Computed values

PBEsol+DMFT predicts that YMn2Si2 [#139] (on the lattice of ScMn2Si2) has a largest lasting moment of a d shell in the paramagnet of 1.606 μB and a largest instantaneous moment of a d shell of 2.404 μB. PBEsol+DMFT gives Sc2MnAuC [#123] (at 4 GPa) (remark: not the ground state) a largest lasting moment of a d shell in the paramagnet of 2.543 μB and a largest instantaneous moment of a d shell of 2.965 μB. PBEsol+DMFT gives NiPd2O4 [#65] a largest lasting moment of a d shell in the paramagnet of 1.314 μB, a largest instantaneous moment of a d shell of 1.584 μB and a mass enhancement of the quasiparticles of 3.414. PBEsol+DMFT predicts that Zr4PdHg [#123] has a largest lasting moment of a d shell in the paramagnet of 0.017 μB, a largest instantaneous moment of a d shell of 0.782 μB and a mass enhancement of the quasiparticles of 1.003. PBEsol+DMFT gives W2Ti [#63] a largest lasting moment of a d shell in the paramagnet of 0.105 μB, a largest instantaneous moment of a d shell of 1.594 μB and a mass enhancement of the quasiparticles of 1.049. PBEsol+DMFT gives Pd2PtSn [#123] a largest lasting moment of a d shell in the paramagnet of 0.013 μB, a largest instantaneous moment of a d shell of 0.705 μB and a mass enhancement of the quasiparticles of 1.035. PBEsol+DMFT gives NbAg4 [#87] (-3% biaxial strain in the (001) plane) a largest lasting moment of a d shell in the paramagnet of 0.669 μB, a largest instantaneous moment of a d shell of 1.965 μB and a mass enhancement of the quasiparticles of 1.405. PBEsol+DMFT predicts that ScRhNi2 [#123] has a largest lasting moment of a d shell in the paramagnet of 0.219 μB, a largest instantaneous moment of a d shell of 1.163 μB and a mass enhancement of the quasiparticles of 1.693.